compound	system	theory	remark	result
near-interface trivalent silicon (two Si back bonds, one O back bond), SiO₂ on Si(001)	1.2 Å into the Si from interface 1, total charge 0, reaction: Si-H + HF → Si-F + H2	RPBE	one path at one site in one model; the reactants have a lower arrangement; not checked against measurements	ΔE‡ (forward) 0.86 eV; reaction energy ΔE_r (E_FS − E_IS) -1.60 eV
C₃-back-bonded Si dangling bond near the polar-face interfaces of nitrided SiO₂ with 4H-SiC	0.7 Å into the 4H-SiC from interface 1, the Si face, (0001), of 4H-SiC against nitrided SiO2, total charge 0, reaction: Si-H → bare Si + H on a nearby anion	HISS	one path at one site in one model; the same calculation in HSE06 missed its lab check	ΔE‡ (forward) 3.93 eV; activation energy of the reverse reaction 0.21 eV; reaction energy ΔE_r (E_FS − E_IS) 3.72 eV